[r²SCAN + spin-orbit coupling] Nb2PdS6 (C2/m), holes in the valence band (remark: The undoped crystal's own electrons and holes change the coefficient by 10 μV/K or more up to 10²⁰ per cm³ at 300 K, up to 10²⁰ at 600 K and up to 10²¹ at 900 K, and the second set's often at heavier doping and lower temperature too. Those values, of which some even have their sign reversed, hang on the overlap, and on giving electrons and holes the same relaxation time. r2SCAN can close a real gap. HSE06 gives these bands a gap of 0.01 eV): Seebeck coefficient at 300 K (doping 1e+18 per cm³) = -19 μV/K, Seebeck coefficient at 300 K (doping 1e+19 per cm³) = -19 μV/K, Seebeck coefficient at 300 K (doping 1e+20 per cm³) = -20 μV/K, Seebeck coefficient at 300 K (doping 1e+21 per cm³) = 10 μV/K
[r²SCAN] IrNbSi (Pnma): rms displacement along one axis at 0 K (Nb) = 0.033 Å, rms displacement along one axis at 0 K (Ir) = 0.026 Å, rms displacement along one axis at 0 K (Si) = 0.042 Å
[r²SCAN+rVV10] Ba2MnSe2Te (Pnma), temperature: 300 K: cubic forces at classical thermal displacements percent of harmonic = 22, four phonon percent of heat carrying phonons scattering = 7, tunnelling percent of conductivity = 8
[HSE06 + spin-orbit coupling] Sr4Hf3ZrO12 (P-1), electrons: Seebeck coefficient at 900 K (doping 1e+18 per cm³) = -690 μV/K, Seebeck coefficient at 900 K (doping 1e+19 per cm³) = -492 μV/K, Seebeck coefficient at 900 K (doping 1e+20 per cm³) = -301 μV/K, Seebeck coefficient at 900 K (doping 1e+21 per cm³) = -136 μV/K